[r2SCAN meta-GGA] Cs3Bi2Ta3O12 [C2/m, #12]: net magnetic moment = 0.00 μB/atom
[r2SCAN meta-GGA] PrCo2Ga [Pmma, #51]: formation energy = -0.28 eV/atom
[r2SCAN meta-GGA] NaZr2N3 [P-3m1, #164], (0001)-oriented surface (remark: may be polar): surface energy = 1.98 J/m2
[r2SCAN meta-GGA] CuGePS [Pca21]: shear modulus = 47 GPa, Young's modulus = 118 GPa
[HSE06 hybrid DFT] LaAc3O3(O2)3 [P-1, #2], spin polarization neglected: volume = 15.8 Å³/atom
[r2SCAN meta-GGA] NbMo7 [P4/mmm]: volume = 15.9 Å³/atom
[r2SCAN+rVV10] ordered W0.5Mo0.5Se2 [P-6m2, #187]: volume = 20.7 Å³/atom
[r2SCAN meta-GGA] ordered ZnSe0.25S0.75 [P-43m, #215]: density = 4.46 g/cm³, energy above competing phases = 8 meV/atom, cohesive energy = 3.09 eV/atom
[r2SCAN meta-GGA] Zn8Sc6Ti6N9 [P-3]: volume = 12.5 Å³/atom
[r2SCAN meta-GGA] ZrGa2 [P63/mmc, #194], (11-22)-oriented surface: work function = 4.06 eV
[HSE06 hybrid DFT] Cs4Sr(SH)3(SeH)3 [R3c, #161]: theoretical least direct gap = 4.08 eV, density = 3.11 g/cm³
[r2SCAN meta-GGA] ThRu2B2 [Fddd], (101) surface: work function = 4.00 eV
[r2SCAN meta-GGA] Li2MgZr2N4 [R-3m, #166]: theoretical band gap = 1.79 eV
[r2SCAN meta-GGA] LiLaCuAl [F-43m, #216], (111)-oriented surface: surface energy = 0.99 J/m2
[r2SCAN+rVV10] CuAu2TaTe4 [P-42m, #111], (001)-oriented surface: surface energy = 0.51 J/m2
[r2SCAN+rVV10] Ta8Nb8InSe6S [Pmm2, #25]: density = 10.53 g/cm³, energy above competing phases = 21 meV/atom, cohesive energy = 6.51 eV/atom, states at Fermi level = 0.46 per eV per atom